Computed values

rev-vdW-DF2 gives Re(0001) with adsorbed HfCl$_4$ and no other surface species or termination layer (coverage 0.95 per nm², intact) a shortest bond from adsorbate Hf to surface Re of 2.71 Å.